cubic AlNiRuMo (F4̄3m, cubic) by HSE06 hybrid DFT → density of states within about 0.2 eV of the Fermi level 0.415 states/eV per atom, spin polarisation near the Fermi level 56.21 %, largest spin moment on one atom 1.341 μB
tetragonal Pd₅TiP (P4/mmm, tetragonal) by mBEEF → density of states within about 0.2 eV of the Fermi level 0.526 states/eV per atom
monoclinic SnPd₅ (C2/m, monoclinic), +3% biaxial strain in the (010) plane, other dimensions held by r2SCAN meta-GGA → density of states within about 0.2 eV of the Fermi level 0.672 states/eV per atom, energy relative to the unstrained cell 29.35 meV/atom, mean in-plane stress, positive in tension 9.133 GPa
tetragonal VZrSi (P4/nmm, tetragonal) by optB86b-vdW → density of states within about 0.2 eV of the Fermi level 0.494 states/eV per atom
Ti4Ru3Al (Pmmm) by DFT-LDA → density of states within about 0.2 eV of the Fermi level 0.498 states/eV per atom
tetragonal TiSc₄Mg₃ (P4/mmm, tetragonal) by DFT-LDA → density of states within about 0.2 eV of the Fermi level 1.235 states/eV per atom
tetragonal Mo₂TiSb (P4₂/mmc, tetragonal) by GGA-PBEsol → density of states within about 0.2 eV of the Fermi level 0.521 states/eV per atom, shear modulus (Hill average) 103.6 GPa, Young's modulus (Hill average) 266.1 GPa, elastic constant C11 395.3 GPa, elastic constant C12 107.7 GPa, elastic constant C13 123.1 GPa
GaAlNSb (P-4m2) by r2SCAN meta-GGA → density of states within about 0.2 eV of the Fermi level 0.298 states/eV per atom